DFT results

Calculations on Hg3AlI4 (mercury aluminum iodide) in #2 with r2SCAN+D4 yield a ΔEf of -0.44 eV/atom.
Calculations on Cs2PbAs2 (cesium lead arsenide) in #72 with r2SCAN+rVV10 yield a ΔEf of -0.45 eV/atom.
With r2SCAN+rVV10, we obtain for BaHgGe2Se6 in P1 a ΔEf of -0.76 eV/atom.
With r2SCAN, we obtain for V2SiS4 in #53 a ΔEf of -0.94 eV/atom.
With r2SCAN+U, we obtain for antifluorite K2O in Fm-3m a ΔEf of -1.22 eV/atom. In the lab, it shows a formation enthalpy of -361.5 kJ/mol (constant-enthalpy free-energy fit from 298 K).
Calculations on VMoO3 (vanadium molybdenum oxide) in #161 with r2SCAN+U yield a ΔEf of -2.20 eV/atom.
With r2SCAN, we obtain for Ba3NiTa2O9 (barium nickel tantalate) in #164 a ΔEf of -3.05 eV/atom.
Calculations on Cs3TaS4 (cesium tantalum sulfide) in #62 with r2SCAN+rVV10 yield a ΔEf of -1.55 eV/atom.